DFT results

Task: estimate the DFT-r2SCAN result for cleavage along the (0001) plane of titanium aluminum carbide (Ti2AlC) [P6_3/mmc] (MAX phase, cleaved between atomic planes 2.28 Å apart, Ti-terminated on one side and Al-terminated on the other).
Answer: areal density of broken bonds 37.1 per nm² and longitudinal stiffness coefficient C_nnnn along the plane normal n 293 GPa

Task: estimate the DFT-r2SCAN result for cleavage along the (010) plane of intermetallic Cu3Sn [Pmmn] (D0a, axes a > c > b, interlayer spacing at the cut 2.14 Å, symmetric mixed Cu–Sn termination).
Answer: areal density of broken bonds 45.9 per nm² and longitudinal stiffness coefficient C_nnnn along the plane normal n 213 GPa